- TbNi₄Ga (F-43m): DFT-r2SCAN volume 13.4 Å³/atom